1. SrFeO$_2$Cl (C2/m, #12): CHGNet 0.3.0 (machine-learned potential) (remark: not the ground state; without LO-TO splitting) highest zone-center phonon frequency 506 cm⁻¹
2. CaRu$_2$BGe$_2$ (P4/mmm, #123), neutral Ca antisite on the Ru site (Ca$_\text{Ru}$), 24-atom host supercell: rMGGAC density of states within about 0.4 eV of the Fermi level 0.285 states/eV per atom
3. TiAl3Cu (Cm): GAM density of states within about 0.4 eV of the Fermi level 0.645 states/eV per atom
4. HfZr4C5 (C2/m), neutral C vacancy (site 3 of 3), 30-atom cell: DFT-r2SCAN density of states within about 0.4 eV of the Fermi level 0.138 states/eV per atom
5. HfMo2N3 (P6322): DFT-PBEsol volume 10.4 Å³ per atom
6. RuNiCu$_2$Al$_4$ (Amm2, #38), Al-site Zn (Zn$_\text{Al}$) (site 1 of 2), 1 out of 16: DFT-PBEsol density of states within about 0.4 eV of the Fermi level 0.315 states/eV per atom
7. Sc$_5$Zn$_4$Al(1 0 1) surface (P4/mmm, #123), 13.0 Å slab: r²SCAN+rVV10 density of states within about 0.2 eV of the Fermi level 0.853 states/eV per atom
8. ZrNi2Al5 (I4/mmm), W substituting for Zr, 1 in 5: DFT-PBEsol density of states within about 0.4 eV of the Fermi level 0.296 states/eV per atom
9. ordered Mg$_{0.125}$Hg$_{0.125}$Cd$_{0.75}$S$_{0.5}$Se$_{0.5}$ (Pm, #6): DFT-PBEsol mean electron effective mass 0.08 electron masses
10. Nb$_2$W$_2$O$_{11}$ (R$\bar{3}$m, #166), nanosheet, 1-layer-thick film: HSE06+D3 ionization potential 10.12 eV
11. cubic ZnO$_2$(1 1 0) surface, 3.4 Å slab: DFT-r2SCAN electron affinity 4.30 eV
12. HfZrBi (I4mm), neutral Bi vacancy, 27-atom cell, from the pure elements: optB88-vdW (remark: doubtful: it includes the strain energy of another functional's geometry) formation energy 2.85 eV